DFT results

At the LDA on r2SCAN+rVV10 geometries level, a free-standing (-111) film of 6 cation layers cut from monoclinic (P21/c) ZrO2 (bare, doped with 2 Sc for Zr and 1 O vacancy per 44 Å² cell, dopants in the outermost cation layer) (remark: not checked against measurements) shows a scandium dissolution energy (bixbyite Sc2O3 in, monoclinic ZrO2 out) of 0.153 eV per Sc and a dopant-induced shift in the vacuum-level step ΔE_vac (dopant side minus far side) of -0.68 eV.
At the r2SCAN on r2SCAN+rVV10 geometries level, an isolated slab of 6 cation layers cut parallel to the (100) plane of β-Ga2O3 (space group C2/m) (1 Sc on Ga sites per 35 Å² surface cell, in the first cation layer, 2×1 supercell, bare, hkl referred to 12.2 × 3.0 × 5.8 Å) (remark: not checked against measurements) shows a solution energy (taking up bixbyite Sc2O3 and giving off β-Ga2O3) of 0.113 eV per Sc and a dopant-induced shift in the vacuum-level step ΔE_vac (dopant side minus far side) of -0.31 eV.